Computed values

* TiAl3 (Pmmm): LDA (remark: doubtful) mean Fermi velocity 3.831 10⁵ m/s